Computed values

formula	case	theory	remark	⟨M–OH⟩ bond length for surface OH on 1 metal center [angstrom]	mean QTAIM charge of surface OH with 1 nearest-neighbour cation [e]
Pbcn Hf₀.₅Zr₀.₅O₂ (100) slab in vacuum (6 cation layers)	indexed on a 4.9 × 5.7 × 5.2 Å cell, Hf and Zr in alternate planes, with 1 × (O replaced by NH) on each face per 30 Å² cell	r2SCAN+rVV10	not checked against measurements; it may have no barrier to the lower form; only metastable	1.98	-0.67